- BiSbSSe₂ (P2/m): MS1 (remark: doubtful: it includes the strain energy of another functional's geometry) E_mix (ref. Bi₂SSe₂ and Sb₂SSe₂, both R-3m) 1.360 meV per atom